intermetallic Cu₂BeZn in P4/mmm was studied in PET-MAD corrected by r2SCAN, by thermodynamic integration, where its change of volume on melting by a potential corrected by DFT equals 4.4 %.